First-principles data

According to r2SCAN, MgMnNi₄Al₂ in I4/mmm has a magnetic moment of 0.66 μB per atom.
At the r2SCAN level, orthorhombic AlGe$_{3}$N$_{5}$ in Cmc2$_{1}$ shows a density of 4.84 g/cm³, an energy above competing phases of 101 meV/atom and a cohesive energy of 4.74 eV/atom.
At the r2SCAN+rVV10 level, monoclinic LaScSnO$_{5}$ in P2$_{1}$/c shows a volume of 12.9 Å³ per atom.
At the r2SCAN level, BC6N in Cc (no spin) shows a formation energy of -0.30 eV per atom.
According to r2SCAN+U, hexagonal LiAlMo$_{4}$O$_{8}$ in P6$_{3}$mc has a bulk modulus of 179 GPa.
At the r2SCAN level, ScW in P4/nmm shows a volume of 20.3 Å³ per atom.
According to r2SCAN, Ca5VP4 in P1 has a formation energy of -1.12 eV per atom.
According to r2SCAN+U, LaTi15O24 in R-3 (gap: own, wavelength: 589, thickness: 500) has a calculated height of the onset of absorption above the band gap of 0.10 eV, a calculated Kane energy of the transition across the least direct gap of 0.01 eV, a refractive index at 589 nm of 2.11 and a birefringence at 589 nm of 0.034.